Calculated properties

Crystal	Symmetry	Functional	Remark	Result
CsAuSiS₃	C2/m, monoclinic	r²SCAN+rVV10	-	electron mass parallel to the b-axis 0.23 m0; electron effective mass along [001] 0.58 m0; me* (⊥ bc) 3.4 m0
PaTc₂Al	P4/mmm, tetragonal	DFT (r2SCAN)	-	electric field gradient Vzz at Tc -11.0 ×10²¹ V/m²; asymmetry parameter of the electric field gradient at Tc 0.14; Tc NQCC (absolute value) 34.4 MHz; highest Tc NQR frequency 5.73 MHz; electric field gradient Vzz at Al 1.02 ×10²¹ V/m²; asymmetry parameter of the electric field gradient at Al 0.00
Ca₅Al₉	R3̄m, rhombohedral	DFT (r2SCAN)	-	avg. Bader charge (Ca) 1.28 e; avg. Bader charge (Al) -0.71 e
Pt₃AuB	C2/m, monoclinic	DFT (r2SCAN)	-	elastic stiffness C11 335 GPa; elastic stiffness C12 207 GPa; elastic stiffness C13 136 GPa; elastic stiffness C22 313 GPa; elastic stiffness C23 145 GPa; elastic stiffness C33 343 GPa
SnGe3Br8	R-3m	r²SCAN+rVV10	-	calculated spin-orbit-corrected direct band-gap energy 2.21 eV
Sr2TaN3	C2/c	r²SCAN shifted to the HSE06 gap	-	optical absorption edge at 1 μm⁻¹ (direct transitions only) 3.58 eV; calculated energy difference ΔE (absorption onset minus band gap) 0.06 eV; optical absorption edge at 10 μm⁻¹ (direct transitions only) 3.76 eV; direct absorption coefficient at 589 nm 0.00 per μm; ideal PCE at 0.5 μm absorber thickness (direct transitions only) 0.9 %
Sr₅CaAg₆	Immm, orthorhombic	DFT (r2SCAN)	-	interband ε2 at 3 eV 5.5; interband ε2 at 5 eV 3.2
SrAu₂Sn₂	C2/m, monoclinic	DFT (r2SCAN)	-	bare conduction-electron plasma energy Ep 5.59 eV; smallest principal value of unscreened ħω_p 5.30 eV; energy of the lowest plasmon mode 12.10 eV; plasmonic FOM (−Re ε/Im ε) at 633 nm 0.15; solar absorptivity of the opaque material 40 %; T_lum (film thickness 10 nm) 30 %
Ti₆Pt₅Ga	C2/m, monoclinic	DFT (r2SCAN)	-	rigidity modulus 82.4 GPa; Young's modulus of elasticity 216 GPa; Poisson's ratio ν 0.31; density ρ 12 g/cm^3; hydrostatic bulk modulus 191 GPa; universal anisotropy 0.84
BaAuZn	Immm, orthorhombic	DFT (r2SCAN)	-	bare conduction-electron plasma energy Ep 4.25 eV; smallest principal value of unscreened ħω_p 3.47 eV; energy of the lowest plasmon mode 7.56 eV; plasmonic FOM (−Re ε/Im ε) at 633 nm 0.74; solar absorptivity of the opaque material 36 %; T_lum (film thickness 10 nm) 42 %
Bi₃NF₆	Pbcm, orthorhombic	DFT (r2SCAN)	-	DOS effective mass md* of the conduction band 1.0 m0; effective density of states for electrons at T = 300 K 2.6e+19 cm^-3; energy separation between the two lowest conduction bands 0.00 eV; mh 1.1 m0; m*_DOS,h 5.5 m0; effective density of states in the valence band at 300 K 3.2e+20 cm^-3
Ni2TiGa	P63/mmc	DFT (r2SCAN)	metallic, and in good metals electrons carry most of the heat	B/G ratio 2.62; longitudinal acoustic velocity 5.95 km/s; shear wave velocity 2.99 km/s; Debye velocity 3.36 km/s; Debye temperature TD 425 K; amorphous limit of the lattice thermal conductivity 1.2 W/mK
ScCo5	F-43m	DFT (r2SCAN)	-	bare conduction-electron plasma energy Ep 4.09 eV; energy of the lowest plasmon mode 9.67 eV; plasmonic FOM (−Re ε/Im ε) at 633 nm 0.33; solar absorptivity of the opaque material 35 %; T_lum (film thickness 10 nm) 20 %; average interband contribution to Im(ε) in the 800–2500 nm range 52
KTl2InBr6	R-3	r²SCAN+rVV10	-	calculated smallest direct gap 3.27 eV; calculated E_gap with SO coupling 3.09 eV
Pd₅CuZn₆	Cmmm, orthorhombic	DFT (r2SCAN)	-	average interband contribution to Im(ε) in the 800–2500 nm range 19
K3ErSb2O6	P-3m1	DFT (r2SCAN)	-	O NQCC (absolute value) 4.70 MHz; highest O NQR frequency 1.40 MHz
ThP7	P212121	DFT (r2SCAN)	-	density of states at the Fermi level 0.11 per eV per atom
Y2ScIn2	Immm	DFT (r2SCAN)	-	Y 4d contribution to N(EF) in states per eV per Y atom 0.68; Sc 3d contribution to N(EF) in states per eV per Sc atom 0.71; In 5s contribution to N(EF) in states per eV per In atom 0.012; In 5p contribution to N(EF) in states per eV per In atom 0.25
MnFe₂Te₃	P2₁/m, monoclinic	hybrid DFT (HSE06)	-	calculated band gap Eg 0.00 eV
strontium peroxide (SrO₂)	Pnma, orthorhombic	DFT (r2SCAN)	-	band gap Eg neglecting spin-orbit coupling (r2SCAN) 2.74 eV
Pd₃PtAu₄	I4/mmm, tetragonal	DFT (r2SCAN)	-	resistivity × MFP, worst axis 11.8 ×10⁻¹⁶ Ω m²
NbCrGaC	P6̄m2, hexagonal	DFT (r2SCAN)	-	elastic stiffness C11 277 GPa; elastic stiffness C12 131 GPa; elastic stiffness C13 112 GPa; elastic stiffness C33 287 GPa; elastic stiffness C44 108 GPa
Ba6NSe2I3	C2/m	r²SCAN+rVV10	-	formation enthalpy -1.77 eV/atom
Li₅InBr₈	F4̄3m, cubic	r²SCAN+rVV10	-	average volume per atom 24.8 Å^3/atom
Zr₄Ir₇Ga₆	Im3̄m, cubic	DFT (r2SCAN)	-	rigidity modulus 100 GPa; Young's modulus of elasticity 259 GPa; Poisson's ratio ν 0.29; density ρ 12.9 g/cm^3; hydrostatic bulk modulus 205 GPa; universal anisotropy 0.00
RbGdMnO₃	Cmcm, orthorhombic	r²SCAN+U	-	average volume per atom 18.5 Å^3/atom
NbVO4	P21/c	r²SCAN+U shifted to the HSE06 gap	-	calculated energy difference ΔE (absorption onset minus band gap) 0.18 eV; optical absorption edge at 10 μm⁻¹ (direct transitions only) 2.65 eV; direct absorption coefficient at 589 nm 0.00 per μm; ideal PCE at 0.5 μm absorber thickness (direct transitions only) 17.6 %
BaZnIn₃	I4̄m2, tetragonal	DFT (r2SCAN)	-	In 5p PDOS per atom integrated over occupied states 2.6; occupied In 5p band centre relative to EF -2.58 eV
Y₂IrAl₃	P6₃/mmc, hexagonal	DFT (r2SCAN)	-	average QTAIM atomic volume of Y 16.0 Å^3; average QTAIM atomic volume of Ir 36.9 Å^3; average QTAIM atomic volume of Al 15.2 Å^3
C5H11NO	P21/c	r²SCAN+rVV10	-	distance to the convex hull 50 meV atom⁻¹; cohesive energy Ec 4.31 eV/atom; density ρ 1.18 g/cm^3
Pd₄CuAg	P4/mmm, tetragonal	DFT (r2SCAN)	-	rigidity modulus 51.3 GPa; Young's modulus of elasticity 139 GPa; Poisson's ratio ν 0.36; density ρ 11.2 g/cm^3; hydrostatic bulk modulus 165 GPa; universal anisotropy 1.5
Ba2Fe2O5	Imma	r²SCAN+U	-	electron mass parallel to the b-axis 0.96 m0; electron effective mass me* along the a direction 2.6 m0; electron effective mass along [001] 16 m0